{"formula": "Al₂Sr₂SiO₇", "sg": "#4", "xc": "r2SCAN meta-GGA", "average Bader volume per Sr atom [Å^3]": 16.9, "average Bader volume per Al atom [Å^3]": 3.5, "average Bader volume per Si atom [Å^3]": 2.8, "average Bader volume per O atom [Å^3]": 16.9}
{"formula": "Pd₆Y₅Ca", "sg": "#71", "xc": "r2SCAN meta-GGA", "average Bader volume per Ca atom [Å^3]": 13.7, "average Bader volume per Y atom [Å^3]": 15.5, "average Bader volume per Pd atom [Å^3]": 27.7}
{"formula": "Ga₂RhSr₆", "sg": "#189", "xc": "r2SCAN meta-GGA", "average Bader volume per Sr atom [Å^3]": 24.7, "average Bader volume per Rh atom [Å^3]": 49.9, "average Bader volume per Ga atom [Å^3]": 54.6}
{"formula": "Ni2Pt", "sg": "P-1", "xc": "r2SCAN meta-GGA", "average Bader volume per Ni atom [Å^3]": 10.3, "average Bader volume per Pt atom [Å^3]": 16.3}